Calculations on neutral Sc_Ga in GaSc3O6 (#148) (40-atom cell, chemical potentials of the pure elements) with SevenNet-0+D3(BJ) (machine-learned potential) yield a ΔEf of -4.40 eV.